First-principles data

bare Ru(0001) versus amorphous SiO2 with 4.1 OH per nm², initial uptake of (benzene)(1,3-cyclohexadiene)ruthenium after the inhibitor acetylacetone (enol) (100 Pa; a layer with a one-molecule gap in each cell wherever it stays), precursor at 10 Pa by transition-state theory on optB88-vdW//r²SCAN+rVV10 (no better than guessing on published processes) (remark: r2SCAN+rVV10 missed its lab check on sticking probabilities; first steps on ideal surfaces, not a film's selectivity; one patch of a glass that a learned potential made; the limits are for a further step that takes 1 s or no time; the slab has a lower form; this approach missed its lab check on selectivity; uptake on Ru(0001) is rough; uptake on SiO2 may be too low) → minimum log10 ratio of the uptake rate on Ru(0001) to that on SiO$_2$ at 150 °C -0.2, minimum log10 ratio of the uptake rate on Ru(0001) to that on SiO$_2$ at 250 °C -2.6, minimum log10 ratio of the uptake rate on Ru(0001) to that on SiO$_2$ at 350 °C -2.8, maximum log10 ratio of uptake rates, Ru(0001) over SiO$_2$, at 150 °C (upper bound) 0.8, maximum log10 ratio of uptake rates, Ru(0001) over SiO$_2$, at 250 °C (upper bound) 4.5, maximum log10 ratio of uptake rates, Ru(0001) over SiO$_2$, at 350 °C (upper bound) 6.9